DFT results

formula & theory & remark & standard deviation across samples of the Arrhenius activation energy of defect diffusion, charge state +1, 100 to 400 °C [eV] \\
\hline
H_i in a-In-Zn-O (In:Zn = 2:1) & HSE06 + transition-state theory with r2SCAN prefactors & a learned potential made the glass; the activation energy is too high, to judge by measurements & 0.23 \\